DFT results

BaMg2Sc2N4 (P4/m, tetragonal) | r²SCAN | E_f: -1.39 eV/atom
FeTiTe (F-43m, cubic) | r²SCAN | bulk modulus B0: 157 GPa